Calculated properties

Calculations on the recoil ejection of SiF3 from the surface of Si(111):H (1 H per top Si) + 5.2 HF/nm² (6.271 eV center-of-mass recoil of SiF3 along the outward normal, with its Si atom 1.13 Å below the highest atom and 1 Si-Si bond to the substrate, cell area 1.15 nm², T = 0 K, one trajectory) with r²SCAN molecular dynamics yield a normal component of the SiF3 kinetic energy after 146.8 fs of 0.70 eV and a normal component of the SiF3 kinetic energy after 191.8 fs of 0.32 eV.